DFT results

1. rhombohedral Mg4ZnSe5 (R-3m): GGA-PBEsol CBM effective mass 0.28 m0
2. rhombohedral NiAlH6 (R-3): BEEF-vdW (remark: doubtful: it relaxed to a cell whose proportions differ from the given one's by over 8%) E_f 0.21 eV/atom
3. tetragonal NbIrAl2 (P4/mmm): GGA-PBEsol B_0 189 GPa
4. orthorhombic Pd3Ag (Pmm2): GGA-PBEsol ρ(300 K) 15.8 micro-ohm cm